Calculated properties

When Pb substituting for In (site 5 of 6) in Au5In6Sb4 (P1) (1 in 12) is calculated with DFT (PBEsol), the near-Fermi-level density of states (DOS, window half-width ≈ 0.4 eV) is 0.379 states/eV per atom. We ran WC on neutral antisite silicon on the chromium sublattice (Si_Cr) (site 2 of 2) in Cr₅MnSi₂ (P-4m2) (32-atom cell, μi = μi(pure element)) (remark: doubtful: it includes the strain energy of another functional's geometry) and found that its formation energy is 0.7 eV. We ran DFT (r2SCAN) on Rb2Li2Zn2Te3S (C2) and found that its formation energy from the elements is -1.1 eV per atom. We ran DFT (PBEsol) on ordered CoGa₀.₇₅Al₀.₂₅ (P4/mmm) and found that its unit-cell parameter a is 2.838 Å, its c-axis length is 11.32 Å, its density is 8.593 g/cc, its mean distance to the closest neighbouring atom is 2.453 Å and its smallest interatomic separation is 2.448 Å.